{"formula": "tetragonal Ag2 Mg1 Sn1 Te4", "sg": "I4̄", "case": "temperature: 300, bands: hse06, carriers: holes, doping: 19", "xc": "r²SCAN's bands fitted to HSE06's (with spin-orbit coupling)", "E_g used (HSE06+SOC) [eV]": 0.87}
{"formula": "orthorhombic Cu2 Rb1 Ta1 Te4", "sg": "Ama2", "case": "temperature: 300, bands: hse06, carriers: electrons, doping: 19", "xc": "r²SCAN's bands fitted to HSE06's (with spin-orbit coupling)", "E_g used (HSE06+SOC) [eV]": 1.70}
{"formula": "monoclinic ordered NaIn₀.₅Al₀.₅Sn₂", "sg": "P2₁", "case": "temperature: 900, bands: hse06, carriers: electrons, doping: 19", "xc": "r²SCAN's bands fitted to HSE06's (with spin-orbit coupling)", "E_g used (HSE06+SOC) [eV]": 0.58}
{"formula": "monoclinic Ga1 O6 Rh3", "sg": "Pc", "case": "temperature: 900, bands: hse06, carriers: electrons, doping: 19", "xc": "r²SCAN's bands fitted to HSE06's (with spin-orbit coupling)", "E_g used (HSE06+SOC) [eV]": 2.78}
{"formula": "CuGaCl4", "sg": "P-42c", "case": "temperature: 300, bands: hse06, carriers: electrons, doping: 19", "xc": "r²SCAN's bands fitted to HSE06's (with spin-orbit coupling)", "E_g used (HSE06+SOC) [eV]": 3.78}
{"formula": "orthorhombic Cd1 Sb2", "sg": "Pna2₁", "case": "temperature: 900, bands: hse06, carriers: electrons, doping: 19", "xc": "r²SCAN's bands fitted to HSE06's (with spin-orbit coupling)", "E_g used (HSE06+SOC) [eV]": 1.13}
{"formula": "half-Heusler TaCoSn", "case": "temperature: 300, bands: hse06, carriers: holes, doping: 19", "xc": "r²SCAN's bands fitted to HSE06's (with spin-orbit coupling)", "E_g used (HSE06+SOC) [eV]": 1.44}
{"formula": "stannite-type Cu₂HgSiTe₄", "case": "temperature: 600, bands: hse06, carriers: electrons, doping: 19", "xc": "r²SCAN's bands fitted to HSE06's (with spin-orbit coupling)", "E_g used (HSE06+SOC) [eV]": 0.65}